DFT results

an individual Fe atom on the (110) surface of W was studied in r2SCAN+rVV10, where its nearest W neighbor distance in the transition-state geometry of the most favorable hop equals 2.43 Å, its vertical distance above the clean surface's outermost atom at the saddle of the minimum-barrier hop equals 1.96 Å, its q_Bader(TS), lowest-barrier hop equals 0.06 e and its absolute value of the Hirshfeld-projected spin moment on the adatom, easiest-hop TS equals 3.06 μ_B.